First-principles data

Calculations on a neutral gallium vacancy (3-fold site) in Ga2CS in R3m (28-atom simulation cell, with respect to the elemental phases) with PET-OMat-S (machine-learned potential) yield a formation energy of 4.71 eV.
Calculations on a neutral magnesium-on-aluminum antisite defect in MgInAlO4 in R3m (28-atom simulation cell, with respect to the elemental phases) with MACE-MPA-0 (machine-learned potential) yield a formation energy of 1.54 eV.
With PBEsol, we obtain for zincblende CdSe(110) surface in F-43m (17.2 Å thick layer) an ionization energy of 5.68 eV. When CdSe (phase not stated) is measured, the ionisation energy is 6.62 eV (single crystal, (110) face, 1x1 surface).
With PBE, we obtain for FeTeS(100) surface in Pmn21 (3.6 Å thick layer) (remark: doubtful) a work function of 4.65 eV.
Calculations on HfSnO4(100) surface in Cmmm (13.6 Å thick layer) with HSE06@PBE yield an electron affinity of 5.62 eV.
Calculations on a neutral hydrogen interstitial in PbGeC2 in P-4m2 (32-site supercell) with revPBE+D3(BJ) yield a net spin moment of the cell of 1 μB and a largest spin moment on one atom of 0.412 μB.
With PBE, we obtain for Ni substituting for Cu in IrCuAl4 in I422 (1 in 4) a lattice constant a of 6.048 Å, a lattice constant c of 5.048 Å, a mean distance from the doped site to its 10 nearest neighbours of 2.528 Å and a change in volume per atom of -0.423 %.
Calculations on CuO in P42/mmc with PBE+U yield a density of states within about 0.2 eV of the Fermi level of 0.505 states/eV per atom and a mean Fermi velocity of 3.402 10⁵ m/s.
With PBE, we obtain for the (100) surface of TlBiSSe in C2/m (15.1 Å film) an electron affinity of 3.50 eV.
With PBE+D4, we obtain for InGa2Al3P6 in Cm a calculated band gap of 1.47 eV.
With PBEsol, we obtain for ZrTaO4 in I41md a density of states within about 0.4 eV of the Fermi level of 0.432 states/eV per atom.
Calculations on Sb4SeTe5(010) surface in C2/m (4.2 Å thick layer) with r²SCAN (remark: doubtful: it includes the strain energy of another functional's geometry) yield a surface energy of 0.14 J/m2.